Computed values

Q: What does PBEsol give for the copper cadmium arsenide CuCd<sub>4</sub>As<sub>3</sub> (space group P-6m2, hexagonal)?
A: The electronic density of states near the Fermi level (within about 0.2 eV) is 0.321 states/eV per atom.